Relaxed structures from a DFT study of Al(CH3)2Cl adsorbed on Al/Ni-terminated NiAl(110) precovered with 22.4 Ni per nm²

They can include metastable forms and reference structures, such as a clean host or a free molecule. Learned potentials proposed many of the starting structures, and made any amorphous part.

A slab (Al33C2ClH6Ni53), relaxed in rev-vdW-DF2 with the first 32 atoms held:
95
Lattice="9.9787 0 0 -3.3262 9.408 0 0 0 25" pbc="T T F"
Ni 0 0 6
Al 2.495 0 6
Ni 4.989 0 6
Al 7.484 0 6
Al -0.832 2.352 6
Ni 1.663 2.352 6
Al 4.158 2.352 6
Ni 6.652 2.352 6
Ni -1.663 4.704 6
Al 0.832 4.704 6
Ni 3.326 4.704 6
Al 5.821 4.704 6
Al -2.495 7.056 6
Ni 0 7.056 6
Al 2.495 7.056 6
Ni 4.989 7.056 6
Al 0.832 1.176 8.037
Ni 3.326 1.176 8.037
Al 5.821 1.176 8.037
Ni 8.316 1.176 8.037
Ni 0 3.528 8.037
Al 2.495 3.528 8.037
Ni 4.989 3.528 8.037
Al 7.484 3.528 8.037
Al -0.832 5.88 8.037
Ni 1.663 5.88 8.037
Al 4.158 5.88 8.037
Ni 6.653 5.88 8.037
Ni -1.663 8.232 8.037
Al 0.832 8.232 8.037
Ni 3.326 8.232 8.037
Al 5.821 8.232 8.037
Al 4.163 2.413 10.044
Ni 6.653 2.356 9.974
Al -2.446 7.063 10.003
Al -0.836 9.359 9.979
Ni 6.654 9.398 9.984
Al 7.504 0.025 10.069
Al 9.126 2.322 10.068
Ni 1.668 2.388 10.076
Ni -1.63 4.721 10.079
Al 0.845 4.725 10.12
Al 5.777 4.682 10.052
Al 2.486 7.043 10.098
Ni 4.972 7.03 10.079
Ni 1.651 9.375 10.065
Ni 3.32 4.717 10.211
Ni 0.033 7.052 10.254
Ni 3.31 1.112 11.797
Ni 6.715 5.888 11.845
Al 0.815 1.135 11.979
Al 5.806 1.215 11.952
Ni -0.038 3.47 11.996
Al 7.446 3.532 11.978
Ni -1.632 8.237 11.997
Al 5.866 8.237 11.986
Ni 3.36 8.255 11.975
Ni 1.692 5.908 12.144
Ni 4.921 3.583 12.199
Al 2.441 3.384 12.347
Ni 8.298 1.157 12.445
Al -0.823 5.868 12.445
Al 4.29 5.968 12.369
Al 0.866 8.345 12.609
Ni 2.328 0.7 13.917
Ni 4.339 1.685 13.869
Ni 6.518 2.418 13.899
Ni -3.133 9.261 13.923
Ni 6.195 0.131 14.014
Ni 6.511 4.707 13.96
Ni 6.773 6.963 13.968
Ni 0.418 2.106 14.094
Ni 8.555 3.434 14.056
Ni 0.729 4.395 14.098
Ni 2.991 4.918 14.074
Ni 2.806 7.211 14.104
Ni 4.805 8.296 14.093
Ni -1.16 7.895 14.326
Ni 0.701 6.621 14.359
Ni -1.381 5.611 14.75
Ni 2.492 2.838 14.829
Ni 4.803 6.077 14.845
Ni 8.303 1.143 14.91
Ni 0.858 8.935 15.121
Ni 4.754 3.641 15.169
Al 5.454 1.501 16.081
H 0.527 8.565 16.905
Cl 7.55 1.368 17.012
C 4.931 3.466 17.136
C 4.397 0.107 17.178
H 5.766 4.152 17.345
H 3.967 3.922 17.408
H 3.63 0.71 17.69
H 5.043 2.63 17.862
H 1.829 9.174 17.9

A slab (Al33C2ClH6Ni53, net moment 6.7 μB), relaxed in rev-vdW-DF2 with the first 32 atoms held:
95
Lattice="9.9787 0 0 -3.3262 9.408 0 0 0 25" pbc="T T F"
Ni 0 0 6
Al 2.495 0 6
Ni 4.989 0 6
Al 7.484 0 6
Al -0.832 2.352 6
Ni 1.663 2.352 6
Al 4.158 2.352 6
Ni 6.652 2.352 6
Ni -1.663 4.704 6
Al 0.832 4.704 6
Ni 3.326 4.704 6
Al 5.821 4.704 6
Al -2.495 7.056 6
Ni 0 7.056 6
Al 2.495 7.056 6
Ni 4.989 7.056 6
Al 0.832 1.176 8.037
Ni 3.326 1.176 8.037
Al 5.821 1.176 8.037
Ni 8.316 1.176 8.037
Ni 0 3.528 8.037
Al 2.495 3.528 8.037
Ni 4.989 3.528 8.037
Al 7.484 3.528 8.037
Al -0.832 5.88 8.037
Ni 1.663 5.88 8.037
Al 4.158 5.88 8.037
Ni 6.653 5.88 8.037
Ni -1.663 8.232 8.037
Al 0.832 8.232 8.037
Ni 3.326 8.232 8.037
Al 5.821 8.232 8.037
Al 4.142 2.368 10.024
Ni 6.626 2.37 10.045
Al 2.534 7.04 10.043
Al -0.849 9.335 10.048
Ni 1.667 9.394 10.035
Ni 6.635 9.403 9.979
Al 7.492 0.043 10.089
Ni 1.649 2.328 10.073
Al 9.1 2.326 10.08
Ni -1.634 4.713 10.083
Al 0.864 4.666 10.075
Ni 3.352 4.698 10.13
Al 5.823 4.732 10.086
Ni 0.05 7.023 10.071
Al -2.432 7.087 10.062
Ni 5.012 7.074 10.092
Ni 3.325 1.118 11.87
Al 0.796 1.103 11.991
Ni -0.09 3.47 12.014
Ni 4.875 3.506 12.041
Ni 1.843 5.814 12.009
Ni 6.85 5.955 11.987
Ni 3.341 8.228 11.99
Al 5.827 8.284 12.038
Al 5.786 1.178 12.052
Al 7.381 3.57 12.064
Al -0.625 5.842 12.148
Al 0.892 8.243 12.094
Al 4.384 5.981 12.321
Ni -1.611 8.165 12.317
Ni 8.285 1.235 12.437
Al 2.34 3.325 12.354
Ni 3.469 4.574 13.94
Ni 2.202 0.786 13.964
Ni 4.179 2.002 13.99
Ni 6.47 2.319 14.004
Ni 6.092 4.692 13.966
Ni 0.856 4.757 14.027
Ni 2.656 6.847 14.042
Ni 2.147 9.236 13.995
Ni 6.64 9.4 13.961
Ni 0.374 2.312 14.075
Ni 8.476 3.609 14.111
Ni 6.395 7.081 14.071
Ni 0.366 7.206 14.087
Ni 4.434 8.472 14.128
Ni -1.625 5.864 14.215
Ni -1.614 8.117 14.913
Ni 8.305 1.283 14.972
Ni 2.342 2.918 15.083
Ni 4.602 6.193 15.149
Ni 0.375 9.338 15.513
Ni 4.777 3.621 15.668
Al 5.502 1.431 16.194
Cl 7.628 1.222 17.075
H 0.544 8.442 17.169
C 1.27 9.284 17.342
C 5.029 3.193 17.572
H 2.197 8.77 17.636
H 5.738 4.019 17.763
H 4.018 3.458 17.924
H 4.186 0.445 18.191
H 5.369 2.369 18.227

A slab (Al33C2ClH6Ni53), relaxed in rev-vdW-DF2 with the first 32 atoms held:
95
Lattice="9.9787 0 0 -3.3262 9.408 0 0 0 25" pbc="T T F"
Ni 0 0 6
Al 2.495 0 6
Ni 4.989 0 6
Al 7.484 0 6
Al -0.832 2.352 6
Ni 1.663 2.352 6
Al 4.158 2.352 6
Ni 6.652 2.352 6
Ni -1.663 4.704 6
Al 0.832 4.704 6
Ni 3.326 4.704 6
Al 5.821 4.704 6
Al -2.495 7.056 6
Ni 0 7.056 6
Al 2.495 7.056 6
Ni 4.989 7.056 6
Al 0.832 1.176 8.037
Ni 3.326 1.176 8.037
Al 5.821 1.176 8.037
Ni 8.316 1.176 8.037
Ni 0 3.528 8.037
Al 2.495 3.528 8.037
Ni 4.989 3.528 8.037
Al 7.484 3.528 8.037
Al -0.832 5.88 8.037
Ni 1.663 5.88 8.037
Al 4.158 5.88 8.037
Ni 6.653 5.88 8.037
Ni -1.663 8.232 8.037
Al 0.832 8.232 8.037
Ni 3.326 8.232 8.037
Al 5.821 8.232 8.037
Al 4.16 2.409 10.046
Ni 6.648 2.354 9.973
Al -2.445 7.069 9.999
Ni -3.321 9.401 9.984
Al -0.831 9.366 9.99
Al 7.505 0.027 10.067
Al 9.124 2.323 10.067
Ni 1.666 2.384 10.08
Ni -1.634 4.725 10.071
Al 0.84 4.723 10.115
Al 5.77 4.681 10.055
Al 2.485 7.041 10.1
Ni 4.971 7.034 10.079
Ni 1.652 9.373 10.065
Ni 3.315 4.712 10.209
Ni 0.032 7.053 10.252
Ni 3.321 1.122 11.822
Ni 6.716 5.898 11.836
Al 0.81 1.133 11.983
Al 5.796 1.202 11.954
Ni -0.043 3.473 11.995
Al 7.447 3.54 11.961
Ni -1.638 8.239 11.996
Al 5.86 8.245 11.988
Ni 3.36 8.263 11.974
Ni 1.687 5.887 12.139
Ni 4.9 3.567 12.215
Al 2.423 3.37 12.347
Al 4.29 5.968 12.346
Al -0.827 5.867 12.445
Ni 8.296 1.159 12.474
Al 0.863 8.329 12.593
Ni 6.515 2.424 13.846
Ni 2.324 0.704 13.931
Ni 4.351 1.667 13.939
Ni 6.522 4.711 13.941
Ni -3.145 9.267 13.932
Ni 6.169 0.117 14.027
Ni 6.765 6.968 13.956
Ni 0.413 2.109 14.093
Ni 8.557 3.439 14.052
Ni 0.747 4.396 14.102
Ni 3.034 4.874 14.052
Ni 2.811 7.174 14.07
Ni 4.793 8.299 14.098
Ni 0.695 6.62 14.349
Ni -1.173 7.892 14.319
Ni -1.386 5.612 14.75
Ni 4.809 6.077 14.833
Ni 8.255 1.157 14.939
Ni 2.488 2.831 14.859
Ni 0.812 8.903 15.1
Ni 4.788 3.634 15.181
Al 6.066 1.669 16.13
H 8.965 1.025 16.677
C 7.949 1.381 17.005
H 4.605 4.198 16.983
Cl 4.863 0.001 17.153
C 5.32 3.347 17.162
H 8.138 2.342 17.504
H 6.237 3.819 17.542
H 7.643 0.62 17.74
H 4.822 2.77 17.956

A slab (Al33C2ClH6Ni53, net moment 6.8 μB), relaxed in rev-vdW-DF2 with the first 32 atoms held:
95
Lattice="9.9787 0 0 -3.3262 9.408 0 0 0 25" pbc="T T F"
Ni 0 0 6
Al 2.495 0 6
Ni 4.989 0 6
Al 7.484 0 6
Al -0.832 2.352 6
Ni 1.663 2.352 6
Al 4.158 2.352 6
Ni 6.652 2.352 6
Ni -1.663 4.704 6
Al 0.832 4.704 6
Ni 3.326 4.704 6
Al 5.821 4.704 6
Al -2.495 7.056 6
Ni 0 7.056 6
Al 2.495 7.056 6
Ni 4.989 7.056 6
Al 0.832 1.176 8.037
Ni 3.326 1.176 8.037
Al 5.821 1.176 8.037
Ni 8.316 1.176 8.037
Ni 0 3.528 8.037
Al 2.495 3.528 8.037
Ni 4.989 3.528 8.037
Al 7.484 3.528 8.037
Al -0.832 5.88 8.037
Ni 1.663 5.88 8.037
Al 4.158 5.88 8.037
Ni 6.653 5.88 8.037
Ni -1.663 8.232 8.037
Al 0.832 8.232 8.037
Ni 3.326 8.232 8.037
Al 5.821 8.232 8.037
Ni 1.661 2.369 10.026
Ni 6.666 2.352 9.982
Al 0.788 4.727 10.04
Ni -3.298 9.38 10.035
Al -0.808 9.401 10.034
Ni 5.008 0.034 10.083
Al 7.532 0.022 10.082
Al 9.136 2.304 10.084
Al 4.175 2.425 10.057
Ni 3.274 4.749 10.056
Al 5.758 4.666 10.064
Ni 8.29 4.675 10.097
Ni 4.963 7.039 10.081
Al 7.486 7.02 10.09
Ni -0.027 7.072 10.129
Al 2.464 7.104 10.073
Ni 3.329 1.255 11.902
Al 0.867 1.166 12.023
Al 5.869 1.25 12.012
Ni -0.02 3.525 11.979
Ni 6.455 5.781 11.994
Ni 1.483 5.972 12
Ni 3.425 8.289 12.023
Al 2.435 3.546 12.059
Al 7.48 3.46 12.052
Al 3.954 5.913 12.144
Al 5.925 8.168 12.053
Ni -1.541 8.258 12.05
Al -1.056 5.769 12.315
Ni 8.357 1.101 12.447
Ni 4.941 3.583 12.354
Al 0.997 8.453 12.364
Ni 1.218 2.524 13.921
Ni -0.115 7.173 13.922
Ni 2.491 0.336 14.026
Ni 4.475 1.539 14.009
Ni 6.706 2.33 13.999
Ni 0.699 4.91 14.022
Ni 2.503 6.979 14.031
Ni 7.225 7.031 13.957
Ni -3.107 9.39 13.953
Ni 6.321 0.027 14.095
Ni -1.078 3.299 14.136
Ni 2.981 4.516 14.083
Ni 6.911 4.649 14.088
Ni 4.857 8.133 14.12
Ni 4.957 5.868 14.212
Ni 4.94 3.607 14.947
Ni 8.481 1.1 15.017
Ni -1.253 5.554 15.135
Ni 1.018 8.806 15.09
Ni 2.893 2.343 15.521
Ni -1.418 8.068 15.646
Al 0.739 1.134 16.082
C 8.627 1.18 16.991
H 7.766 1.873 16.975
H 2.552 3.38 17.016
C 1.651 2.711 17.142
H 0.817 3.432 17.158
H 8.325 0.189 17.356
Cl -2.036 8.835 17.592
H 9.308 1.618 17.746
H 1.782 2.241 18.128

A slab (Al33C2ClH6Ni53, net moment 3.1 μB), relaxed in rev-vdW-DF2 with the first 32 atoms held:
95
Lattice="9.9787 0 0 -3.3262 9.408 0 0 0 25" pbc="T T F"
Ni 0 0 6
Al 2.495 0 6
Ni 4.989 0 6
Al 7.484 0 6
Al -0.832 2.352 6
Ni 1.663 2.352 6
Al 4.158 2.352 6
Ni 6.652 2.352 6
Ni -1.663 4.704 6
Al 0.832 4.704 6
Ni 3.326 4.704 6
Al 5.821 4.704 6
Al -2.495 7.056 6
Ni 0 7.056 6
Al 2.495 7.056 6
Ni 4.989 7.056 6
Al 0.832 1.176 8.037
Ni 3.326 1.176 8.037
Al 5.821 1.176 8.037
Ni 8.316 1.176 8.037
Ni 0 3.528 8.037
Al 2.495 3.528 8.037
Ni 4.989 3.528 8.037
Al 7.484 3.528 8.037
Al -0.832 5.88 8.037
Ni 1.663 5.88 8.037
Al 4.158 5.88 8.037
Ni 6.653 5.88 8.037
Ni -1.663 8.232 8.037
Al 0.832 8.232 8.037
Ni 3.326 8.232 8.037
Al 5.821 8.232 8.037
Al 4.158 2.4 9.978
Ni 6.649 2.359 9.993
Al 5.777 4.697 10.006
Al -2.447 7.083 10.048
Ni 6.645 9.403 9.989
Al 7.495 0.022 10.066
Al 9.124 2.326 10.053
Ni 1.673 2.391 10.067
Ni -1.642 4.734 10.078
Al 0.844 4.723 10.106
Al 2.484 7.043 10.107
Ni 4.96 7.034 10.075
Al -0.843 9.351 10.051
Ni 1.644 9.37 10.078
Ni 0.013 7.055 10.213
Ni 3.298 4.716 10.252
Ni 3.329 1.252 11.805
Ni 6.613 5.878 11.844
Al 0.852 1.141 11.965
Al 5.826 1.215 11.974
Ni -0.048 3.478 11.962
Ni 4.956 3.52 11.989
Al 7.437 3.531 11.989
Al 5.845 8.22 11.981
Ni 3.347 8.274 12
Ni 1.667 5.902 12.134
Ni -1.614 8.173 12.216
Ni 8.334 1.177 12.287
Al -0.92 5.808 12.329
Al 0.87 8.427 12.414
Al 2.451 3.453 12.548
Al 4.172 5.886 12.469
Ni 2.294 0.664 13.886
Ni 4.303 1.624 13.925
Ni 6.424 2.489 13.918
Ni -3.217 9.343 13.909
Ni 0.456 2.224 14.047
Ni 0.488 4.541 14.04
Ni 6.491 4.78 13.956
Ni 6.717 7.04 13.967
Ni 6.179 0.222 14.09
Ni 8.474 3.45 14.104
Ni 0.387 6.835 14.074
Ni 2.618 7.354 14.127
Ni 4.728 8.319 14.074
Ni 4.441 3.849 14.306
Ni 2.582 5.124 14.351
Ni 8.285 1.202 14.747
Ni -1.496 5.674 14.757
Ni 4.67 6.131 14.796
Ni -1.447 8.047 14.985
Ni 0.848 8.924 15.037
Ni 2.477 2.793 15.146
Al 1.126 0.977 16.141
Cl -0.476 8.687 16.907
H 8.691 1.066 17.125
C 2.092 2.698 17.118
H 2.974 3.372 17.117
C 9.641 0.566 17.404
H 6.118 8.892 17.425
H 1.217 3.27 17.459
H 2.342 1.924 17.866
H -0.1 0.902 18.428

A slab (Al32Ni53, net moment 8.2 μB), relaxed in rev-vdW-DF2 with the first 32 atoms held:
85
Lattice="9.9787 0 0 -3.3262 9.408 0 0 0 25" pbc="T T F"
Ni 0 0 6
Al 2.495 0 6
Ni 4.989 0 6
Al 7.484 0 6
Al -0.832 2.352 6
Ni 1.663 2.352 6
Al 4.158 2.352 6
Ni 6.652 2.352 6
Ni -1.663 4.704 6
Al 0.832 4.704 6
Ni 3.326 4.704 6
Al 5.821 4.704 6
Al -2.495 7.056 6
Ni 0 7.056 6
Al 2.495 7.056 6
Ni 4.989 7.056 6
Al 0.832 1.176 8.037
Ni 3.326 1.176 8.037
Al 5.821 1.176 8.037
Ni 8.316 1.176 8.037
Ni 0 3.528 8.037
Al 2.495 3.528 8.037
Ni 4.989 3.528 8.037
Al 7.484 3.528 8.037
Al -0.832 5.88 8.037
Ni 1.663 5.88 8.037
Al 4.158 5.88 8.037
Ni 6.653 5.88 8.037
Ni -1.663 8.232 8.037
Al 0.832 8.232 8.037
Ni 3.326 8.232 8.037
Al 5.821 8.232 8.037
Al 4.139 2.377 10.013
Ni 6.632 2.384 10.043
Al -2.437 7.079 10.028
Al -0.847 9.347 10.034
Ni 6.637 9.398 9.993
Al 7.482 0.042 10.077
Ni 1.641 2.341 10.069
Al 9.101 2.321 10.067
Ni -1.66 4.696 10.061
Al 0.856 4.679 10.089
Ni 3.325 4.716 10.132
Al 5.795 4.724 10.08
Ni 0.065 7.06 10.107
Al 2.525 7.056 10.085
Ni 5.006 7.072 10.074
Ni 1.651 9.38 10.086
Ni 3.3 1.142 11.854
Ni 6.796 5.961 11.948
Al 0.805 1.1 12.006
Al 5.77 1.249 12.032
Ni -0.1 3.421 12.014
Ni 4.813 3.521 12.046
Ni 3.341 8.302 12.022
Al 5.834 8.269 12.027
Al 7.376 3.607 12.093
Al -0.696 5.817 12.054
Ni 1.799 5.852 12.077
Ni -1.623 8.181 12.156
Ni 8.263 1.213 12.262
Al 2.361 3.359 12.318
Al 4.308 6.01 12.273
Al 0.894 8.302 12.338
Ni 5.891 4.768 13.891
Ni 2.223 0.718 13.982
Ni 4.252 1.797 13.991
Ni 6.427 2.52 14.024
Ni 0.834 4.488 14.008
Ni 3.254 4.795 13.965
Ni 0.32 6.696 14.015
Ni -3.282 9.31 13.979
Ni 6.063 0.213 14.119
Ni 0.383 2.174 14.113
Ni 8.529 3.462 14.139
Ni -1.756 5.642 14.106
Ni 6.424 7.013 14.079
Ni 2.576 7.127 14.095
Ni 4.582 8.334 14.138
Ni 8.211 1.191 14.749
Ni -1.494 7.94 14.68
Ni 0.707 8.849 14.732
Ni 2.416 2.885 14.941
Ni 4.546 6.215 15.193
Ni 4.65 3.611 15.461
